| Compound | Space group | Theory | Remark | Result |
|---|---|---|---|---|
| PtSeS/WS$_{2}$ heterobilayer | - | r2SCAN+rVV10 with HSE06 band edges | - | conduction band lineup (PtSeS measured from WS$_{2}$) -0.771 eV |
| In0.75Al0.1875Ga0.0625As/AlAs0.25Sb0.75 on In0.875Al0.125As(001) | - | HSE06 + spin-orbit coupling | - | conduction band lineup (AlAs$_{0.25}$Sb$_{0.75}$ measured from In$_{0.75}$Al$_{0.1875}$Ga$_{0.0625}$As) 1.00 eV; valence band lineup (In$_{0.75}$Al$_{0.1875}$Ga$_{0.0625}$As measured from AlAs$_{0.25}$Sb$_{0.75}$) -0.179 eV; calculated bandgap of In$_{0.75}$Al$_{0.1875}$Ga$_{0.0625}$As 0.651 eV; calculated bandgap of AlAs$_{0.25}$Sb$_{0.75}$ 1.47 eV |
| pyrochlore Y$_{2}$Ge$_{2}$O$_{7}$ | Fd$\bar{3}$m, No. 227 | DFT-r2SCAN | - | shear modulus G 124 GPa; Young modulus 312 GPa |
| GaP(001) covered by Zn | - | r2SCAN with HSE06 band edges | this method failed a lab check: a barrier's change between two contacts on one III–V crystal; this method failed a lab check: a barrier's change between two nitrides or other such compounds on Si or Ge | electron injection barrier 1.32 eV; hole injection barrier 0.919 eV |
| PtSTe on PtTe2 | - | r2SCAN+rVV10 with HSE06 band edges | - | conduction band lineup (PtSTe measured from PtTe$_{2}$) 0.0767 eV |
| Ti$_{3}$HfN$_{4}$ | Cmmm, No. 65 | DFT-r2SCAN | - | calculated energy band gap 0.0 eV |
| Au(111) (Fm$\bar{3}$m) on a SrMg$_{2}$N$_{2}$(0001) (P$\bar{3}$m1) substrate | - | r2SCAN+rVV10 | this method failed a lab check: work of separation | work of separation 1.46 J m-2 |
| Fd-3m Si(110) on R-3 Y6WO12(01-12), fit 2 | - | r2SCAN+rVV10 | - | work of separation 1.75 J m-2; minimum interfacial distance 1.70 Å; interface dipole potential 2.80 eV |